Simulation summary

crystal; space group; case; functional; average isomer shift relative to InSb [mm/s]
PrCoSb₂; No. 129; Sb-121 Mossbauer data; r²SCAN; 0.16
MnNi12Sb3; P4/mmm; 121Sb Mössbauer spectrum; r²SCAN; 3.01
BaSbO₃; No. 148; Sb-121 Mossbauer data; r²SCAN; -2.14
Ag₂Sb₃S₆; No. 12; Sb-121 Mossbauer data; r²SCAN; -7.27
FeSbO₂Cl; No. 1; Sb-121 Mossbauer data; r2SCAN+rVV10; -4.55
AuSb₄Te₇; No. 164; Sb-121 Mossbauer data; r2SCAN+rVV10; -5.38
SrPd5Sb3; Cmcm; 121Sb Mössbauer spectrum; r²SCAN; 1.47
Rb₃NaAu₂Sb₂; No. 6; Sb-121 Mossbauer data; r2SCAN+rVV10; 0.89
MgPd₁₅Sb₄; No. 123; Sb-121 Mossbauer data; r²SCAN; 0.47
LiLaSb₂; No. 129; Sb-121 Mossbauer data; r2SCAN+rVV10; 0.15
YSc₅Sb₆; No. 12; Sb-121 Mossbauer data; r2SCAN+rVV10; 1.32
InSb₄Te₇; No. 164; Sb-121 Mossbauer data; r2SCAN+rVV10; -6.01
PdSb₃Se₆; No. 11; Sb-121 Mossbauer data; r2SCAN+rVV10; -5.17
La₂NiSb₂; No. 194; Sb-121 Mossbauer data; r2SCAN+rVV10; 1.55
Ca₄Sb₂O; No. 11; Sb-121 Mossbauer data; r2SCAN+rVV10; 1.41
ScNi₂Sb₂; No. 129; Sb-121 Mossbauer data; r²SCAN; 1.38
SbS; No. 164; Sb-121 Mossbauer data; r2SCAN+rVV10; -6.19
CaRu2Sb3; Cmcm; 121Sb Mössbauer spectrum; r²SCAN; -0.07
Nb₂FeRuSb₂; No. 6; Sb-121 Mossbauer data; r²SCAN; 2.99
Ca3Sb4; Fdd2; 121Sb Mössbauer spectrum; r2SCAN+rVV10; -0.48
BaYbCdSb₂; No. 36; Sb-121 Mossbauer data; r2SCAN+rVV10; 1.03
YSb3Se6; P21/m; 121Sb Mössbauer spectrum; r2SCAN+rVV10; -5.87
Sb₂O₂S; No. 11; Sb-121 Mossbauer data; r2SCAN+rVV10; -4.15
Ba₃In₂Sb₄; No. 58; Sb-121 Mossbauer data; r2SCAN+rVV10; 0.43